DFT results

Bi2NbZr8 (C2/m, No. 12) by r²SCAN -> partial DOS of Zr 4d states at E_F per eV and Zr atom 0.87, partial DOS of Nb 4d states at E_F per eV and Nb atom 0.70, partial DOS of Bi 6s states at E_F per eV and Bi atom 0.029, partial DOS of Bi 6p states at E_F per eV and Bi atom 0.18
C8H14N4O (P-1) by r2SCAN+rVV10 -> electron DOS mass m_de 10 m_e, conduction band effective density of states N_c at 300 K 8.1e+20 per cm³, spacing of the two lowest CBs 0.12 eV, m_h 7.8 m_e, m*_DOS,h 6.1 m_e, effective density of states in the valence band at 300 K 3.8e+20 per cm³
BMgNi3 (Pm-3m, No. 221) by r²SCAN -> ε″ (interband, 0.5 eV) 41, ε″ (interband, 0.75 eV) 41, ε″ (interband, 1 eV) 35, ε″ (interband, 1.25 eV) 33, ε″ (interband, 1.5 eV) 24, ε″ (interband, 2 eV) 15
LaPt2ZnGa2 (P-3m1) by r²SCAN -> n(Zn 3d) per atom summed over filled states 10, barycentre of the filled part of the Zn 3d band referenced to the Fermi energy -7.75 eV, n(Ga 4s) per atom summed over filled states 1.3, barycentre of the filled part of the Ga 4s band referenced to the Fermi energy -6.98 eV, n(Ga 4p) per atom summed over filled states 2.4, barycentre of the filled part of the Ga 4p band referenced to the Fermi energy -3.49 eV